Calculated properties

Formula; Space group; System; Theory; Density of states within about 0.4 eV of the Fermi energy [states/eV per atom]
PtCu3; Pm-3m; Zr substituting for Cu, 1 in 24; r2SCAN+SOC; 0.323